First-principles data

| Crystal | Space group | Case | Functional | Remark | Result |
|---|---|---|---|---|---|
| Cu3HgIrMg | R3m | - | DFT-r2SCAN | - | mean atomic volume 15 Å³/atom |
| PbSbTe3 | P2_1/m | - | rVV10 | - | mean atomic volume 35 Å³/atom |
| AuCl3CsK3 | Pm-3m | - | BEEF-vdW | - | energy of mixing ΔE_mix (reference states: K4AuCl3 and Cs4AuCl3, both in space group Pm-3m) 21.45 meV/atom; VRH Poisson's ratio 0.278; polycrystalline longitudinal sound velocity 2.785 km/s; transverse sound velocity v_t of the polycrystalline aggregate 1.545 km/s; Debye temperature Θ_D from the average sound velocity 150.9 K |
| Al3MoTi4 | I4/mmm | - | PET-OMat-S (machine-learned potential) | - | elastic stiffness constant C44 93.13 GPa; VRH Poisson's ratio 0.360; polycrystalline longitudinal sound velocity 6.114 km/s; transverse sound velocity v_t of the polycrystalline aggregate 2.861 km/s; Debye temperature Θ_D from the average sound velocity 379.9 K |
| AlMo3V4 | Fmmm | - | DFT-HSE06 | without LO-TO splitting | maximum zone-center phonon frequency (no LO-TO splitting) 421 cm⁻¹ |
| AlBiO6Zn2 | R3 | (11-20) biaxial strain, ε = -1% | DFT-PBEsol | - | E_strain 1.760 meV/atom; average in-plane stress (tensile positive) -2.646 GPa |
| La2MgO4 | Imma | - | DFT-HSE06 | - | calculated smallest direct gap 4.540 eV; G_VRH 47.03 GPa; E_Hill 121.5 GPa; VRH Poisson's ratio 0.292; polycrystalline longitudinal sound velocity 5.402 km/s; transverse sound velocity v_t of the polycrystalline aggregate 2.929 km/s |
| In5AlN6 | P-4m2 | - | DFT-r2SCAN | - | lowest zone-center optical phonon frequency (negative if imaginary) 73.10 cm⁻¹; direction-averaged lattice contribution to the thermal conductivity at 300 K 62.13 W/(m K); phonon thermal conductivity κ_ph in the plane normal to c at 300 K 70.61 W/(m K); average lattice thermal conductivity of the isotopically pure crystal at 300 K 62.60 W/(m K) |
| Tl2CdZnF6 | P4/mmm | +1.2% biaxial strain in the (001) plane | DFT-r2SCAN | - | strain perpendicular to the (001) plane -0.887 % |
| CdCo2Pt8Zn | I4/mmm | at p = 15 GPa | rev-vdW-DF2 | - | magnetic moment per atom 0.4 Bohr magnetons per atom |
| Ti4Ru3Ag | Pmmm | - | DFT-r2SCAN | - | ΔH_f -0.5 eV per atom |
| Bi2O6PdSr | R3 | - | DFT-HSE06 | - | calculated smallest direct gap 2.267 eV |